triclinic cupric tungstate (P$\bar{1}$, triclinic) / r2SCAN0 / calculated least direct gap 5.01 eV